[LAK on r2SCAN geometries] amorphous InGaZnO4 cooled from the melt at 270 K/ps, O atom (bonded to 1 In, 2 Ga and 1 Zn at 1.95 to 2.23 Å), defect-free quenched configuration #4 (remark: such values missed their lab check; a learned potential made the glass): quadrupole coupling C_Q of ¹⁷O = -1.42 MHz